Simulation summary

ordered Sc0.5Al0.5N [No. 12], -3% [001] uniaxial strain, lateral dimensions fixed / GGA-PBEsol / mean distance to the nearest neighbour: 2.077 Å / shortest distance from N to its first shell of neighbours: 2.053 Å / longest distance from N to its first shell of neighbours: 2.186 Å
ordered Ge0.8Sn0.2S0.6Te0.4 [No. 107] / LDA / volume: 22.8 Å³/atom